PBEsol gives antipolar orthorhombic (Pbca) HfO2 with Ti on 6.25% of the cation sites (clamped to the polar phase's (111) plane at +2% biaxial strain, in its own lowest orientation, one quasi-random Hf30Ti2O64 cell) (remark: not checked against measurements) a computed band gap (counting any defect levels) of 2.91 eV.
rev-vdW-DF2 with spin-orbit coupling predicts that an anti-aligned SnSe2-on-GaSe bilayer in the AbbA BaC registry (stacking order: bottom → top, anions: uppercase, in-plane lattices: strained to match) (remark: not checked against measurements) has a computed band gap of 0.45 eV.
HSE06 on r²SCAN+rVV10 geometries predicts that Zn-doped Pbcn HfO2 (9.38 cat.% Zn) with compensating O vacancies on 4.69% of O sites (stress-free, Hf29Zn3O61 SQS supercell, one configuration) (remark: not checked against measurements) has a computed band gap (counting any defect levels) of 5.02 eV.
PBEsol predicts that polar orthorhombic (Pca21) Hf0.5Zr0.5O2 with Lu on 6.25% of the cation sites and compensating vacancies on 1.56% of the O sites ((111) film at +2% biaxial strain, one quasi-random Hf15Zr15Lu2O63 cell) (remark: not checked against measurements) has a computed band gap (counting any defect levels) of 3.45 eV.
HSE06 on r²SCAN+rVV10 geometries gives wurtzite-structure AlN with 18.8% cation-site occupancy by zirconium and 6.25% charge-compensating metal-site vacancies (cell relaxed to zero stress, single Al36Zr9N48 SQS, lowest-energy polarization inversion path found with no imposed uniformity, 48 f.u.) a computed band gap (at the transition state) of 3.86 eV.
HSE06 on r²SCAN+rVV10 geometries predicts that antipolar orthorhombic (Pbca) ZrO2 with Ge on 12.5% of the cation sites, with the dopants clustered on neighbouring sites (stress-free, Zr28Ge4O64 cell) (remark: not checked against measurements) has a computed band gap (counting any defect levels) of 5.05 eV.
HSE06 on r²SCAN+rVV10 geometries predicts that tetragonal P42/nmc Hf0.5Zr0.5O2 with Sc substituting 6.25% of the cation sites and F substituting 3.12% of the anion sites (stress-free, Hf15Zr15Sc2O62F2 SQS supercell, one configuration) (remark: not checked against measurements) has a computed band gap (counting any defect levels) of 5.94 eV.
HSE06 on r²SCAN+rVV10 geometries predicts that non-polar orthorhombic (Pbcn) HfO2 (clamped to the polar phase's (011) plane at +2% biaxial strain, in its own lowest orientation) (remark: not checked against measurements) has a computed band gap of 6.40 eV.
r²SCAN+rVV10 predicts that the 180° domain wall on the (10-10) plane in wurtzite GaN (IDB* model of the zigzag inversion domain boundary, ε_11 = ε_22 = -3% (3 = polar axis)) (remark: not checked against measurements; small changes of the gap are unreliable) has a computed band gap (of a single domain, on the supercell's k-mesh) of 2.44 eV, a computed band gap (with the walls, on the supercell's k-mesh) of 2.53 eV, a VBM shift relative to a single domain of -0.02 eV and a conduction band minimum relative to that of a single domain of 0.07 eV.
HSE06 on r²SCAN+rVV10 geometries predicts that (K, Ta) co-doped Ruddlesden-Popper Sr3Ti2O7 (2 K on Sr sites and 2 Ta on Ti sites per 2 formula units) (most favorable arrangement found, C2 symmetry, no external stress) (remark: not checked against measurements) has a computed band gap of 3.68 eV.
HSE06 on r²SCAN+rVV10 geometries predicts that cation-anion co-doped m-Hf0.5Zr0.5O2 (P21/c), Al on 12.5% of cation sites, F on 6.25% of anion sites (stress-free, Hf14Zr14Al4O60F4 SQS supercell, one configuration) (remark: not checked against measurements) has a computed band gap (counting any defect levels) of 5.58 eV.
DD-PBE0 on r²SCAN+rVV10 geometries predicts that Sn-substituted anatase TiO2 (1 Sn on Ti sites per 8 formula units) ((101)-oriented film under -2% biaxial strain, space group Cm) (remark: not checked against measurements) has a computed band gap of 3.67 eV.
rev-vdW-DF2 with spin-orbit coupling predicts that a bilayer of H-MoSTe (S-Mo-Te from the bottom) on MoSe2 in AbA BcB stacking (sites lettered from the bottom, anions in capitals, strained to a common lattice) (remark: not checked against measurements) has a computed band gap of 0.38 eV.
HSE06 on r²SCAN+rVV10 geometries gives monoclinic (P21/c) ZrO2 with Lu on 12.5% of the cation sites and compensating vacancies on 3.12% of the O sites (stress-free, one quasi-random Zr28Lu4O62 cell) (remark: not checked against measurements) a computed band gap (counting any defect levels) of 4.94 eV.
HSE06 on r²SCAN+rVV10 geometries gives Si-doped t-ZrO2 (P42/nmc, 12.5% cation substitution, dopants clustered on adjacent sites) (Zr28Si4O64 cell at its equilibrium lattice parameters) (remark: not checked against measurements; the tetragonal cell is distorted, and is tetragonal only on average) a computed band gap (counting any defect levels) of 5.38 eV.
optB86b-vdW gives a 4-layer stack of InSe in AbbA BccB AbbA BaaB stacking (sites labeled bottom to top, uppercase for anions and lowercase for cations) (remark: not checked against measurements) a computed band gap of 0.68 eV.
DD-PBE0 on r²SCAN+rVV10 geometries predicts that a TiO2/ZrO2 superlattice (rutile phase, (110) stacking) (1 cation layers alternating with 1, unstressed Pc phase) (remark: not checked against measurements) has a computed band gap of 3.95 eV.
HSE06 on r²SCAN+rVV10 geometries gives In-substituted wurtzite AlN (33.3% cation-site substitution) (ε = +3% (biaxial), (0001) film, Al32In16N48 SQS supercell, collective wurtzite-to-wurtzite inversion via the layered-hexagonal geometry) a computed band gap (at the transition state) of 2.76 eV.
PBEsol predicts that ZrO2 in the tetragonal P42/nmc structure with Er replacing 12.5% of the cations, charge-balanced by vacancies on 3.12% of the O sites (stress-free, Zr28Er4O62 SQS supercell, one configuration) (remark: not checked against measurements; 4f levels left out) has a computed band gap (counting any defect levels) of 3.89 eV.
HSE06 on r²SCAN+rVV10 geometries predicts that the polar Pca2₁ phase of HfO2 with 12.5 cat.% La and F on 6.25% of anion sites (zero external stress, one special quasi-random Hf28La4O60F4 cell, domain-wall-free switching with interchange of the spacer and polar layers) (remark: another path to the same state is lower) has a computed band gap (at the transition state) of 6.23 eV.
HSE06 on r²SCAN+rVV10 geometries gives Sr/Sn co-substituted wurtzite GaN with cation-site fractions of 25% Sr and 25% Sn (stress-free, Ga24Sr12Sn12N48 SQS supercell, one configuration) (remark: this method missed its lab check; a structure has almost no gap, so the k-mesh may be too coarse) a computed band gap (counting any defect levels) of 0.65 eV.
PBEsol predicts that non-polar orthorhombic (Pbcn) HfO2 with Ba on 3.12% of the cation sites and compensating vacancies on 1.56% of the O sites (clamped to the polar phase's (001) plane at -1% biaxial strain, in its own lowest orientation, one quasi-random Hf31BaO63 cell) (remark: not checked against measurements) has a computed band gap (counting any defect levels) of 4.02 eV.
r2SCAN gives orthorhombic Pbca (antipolar) Hf0.5Zr0.5O2 doped with Ge at a 6.25% cation-site fraction and made O-deficient by uncompensated vacancies on 3.12% of O sites (stress-free, Hf15Zr15Ge2O62 SQS supercell, one configuration) (remark: not checked against measurements) a computed band gap (counting any defect levels) of 3.07 eV.
HSE06 gives P21/c ZrO2 co-doped with 6.25% La and 6.25% Ga on the cation sublattice, charge-compensated by vacancies on 3.12% of O sites (stress-free, Zr28La2Ga2O62 SQS supercell, one configuration) (remark: not checked against measurements) a computed band gap (counting any defect levels) of 5.40 eV.